Simulation summary

With DFT (PBEsol), we obtain for hexagonal titanium diboride ((0001) plane strained biaxially by -4.5%) a strain component in the direction normal to (0001) of 2.186 %.